Calculated properties

crystal, case, functional, remark, ⁶⁹Ga isotropic hyperfine coupling [MHz], ⁶⁹Ga anisotropic hyperfine parameter b (A∥ = a + 2b) [MHz]
hexagonal gallium mononitride, "Co-for-Ga substitution, charge 0, spin 2, about Cs symmetry, nucleus: Ga with 4 N at 1.94 to 1.96 Å, 3.16 Å from the atom with the most spin", r2SCAN on HSE06 geometries, the isotropic part lacks core polarization; in a test radical the isotropic part was over 25% off the all-electron value, 6.21, 1.59